DFT results

CsFe₂SbP (Cmcm)
functional: DFT (PBEsol)
remark: doubtful: the cell and its end members may not have kept one structure
energy of mixing from CsFe2P2 and CsFe2Sb2 in the I4/mmm structure: 62.50 meV/atom

Cs2Fe4SbP3 (Amm2)
functional: PET-OMat-S (machine-learned potential)
remark: doubtful: the cell and its end members may not have kept one structure
energy of mixing from CsFe2P2 and CsFe2Sb2 in the I4/mmm structure: 29.08 meV/atom